Calculated properties

r2SCAN+SOC gives Si substituting for C in Y6In2C (Fm-3m) (1 in 4) (remark: doubtful: it includes the strain energy of another functional's geometry) a substitution energy of 1.8 eV.

SevenNet-0 (machine-learned potential) predicts that C substituting for N in Hf2GeN (P63/mmc) (1 in 8) has a substitution energy of 1.0 eV.

SOGGA gives a Cd atom occupying a Zn lattice site (Cd(Zn)) (8-fold site) in Pd₄Zn₂SnGe (P4/mmm, #123) (1/8 substitution) (remark: doubtful: it includes the strain energy of another functional's geometry) a substitution energy of 0.6 eV.

SevenNet-0 (machine-learned potential) predicts that a S atom occupying an O lattice site (S(O)) (next to 1 Ge and 1 Hf) in Sr₃HfGe₂O₉ (P3̄m1, #164) (1/27 substitution) has a substitution energy of 3.9 eV.

N12 predicts that a S atom occupying a Se lattice site (S(Se)) in a sheet of TeSe₂ (1/24 substitution) (remark: doubtful: it includes the strain energy of another functional's geometry) has a substitution energy of 0.2 eV.

PBEsol gives Al substituting for Pb (site 1 of 2) in Pb2HfSnO6 (R3) (1 in 6) a substitution energy of -1.4 eV.

PBEsol predicts that Cu substituting for Mg in MgRh3B (C2) (1 in 6) has a substitution energy of 1.3 eV.

PBEsol gives a Ga atom occupying a P lattice site (Ga(P)) (site 2 of 2) in α-cadmium diphosphide (1/16 substitution) a substitution energy of 1.3 eV.

r2SCAN+rVV10 gives a N atom occupying a Se lattice site (N(Se)) (site 2 of 2) in Mo₄SSe₂Te₅ (Cm, #8) (1/4 substitution) a substitution energy of 1.4 eV.

MACE-MPA-0 (machine-learned potential) gives a Cu atom occupying an Ag lattice site (Cu(Ag)) (site 2 of 2) in Sc₃PdAg₃O₈ (C2/m, #12) (1/6 substitution) a substitution energy of -0.3 eV.

r2SCAN predicts that Ge substituting for Sn (site 1 of 3) in Ba2CuZn3Sn4 (C222) (1 in 12) has a substitution energy of 0.3 eV.

PBEsol gives a Se atom occupying a S lattice site (Se(S)) in AgCuHgSiS₄ (I4̄, #82) (1/16 substitution) a substitution energy of 0.3 eV.

MACE-MPA-0 (machine-learned potential) gives Cr substituting for Fe in Fe4Pd5 (I4/mmm) (1 in 12) (remark: doubtful: the result may have an error that comes from the set-up or the analysis) a substitution energy of 0.4 eV.

PBEsol predicts that a Cr atom occupying a vanadium lattice site (Cr(V)) in V₂CS (P6₃/mmc, #194) (1/16 substitution) has a substitution energy of 1.2 eV.

MACE-MPA-0 (machine-learned potential) predicts that a Pd atom occupying a Cu lattice site (Pd(Cu)) in Hf₃Cu₂Al₇ (C2/m, #12) (1/6 substitution) has a substitution energy of -1.3 eV.

r2SCAN gives As substituting for P in Ti4P3 (I-43d) (1 in 12) a substitution energy of 0.7 eV.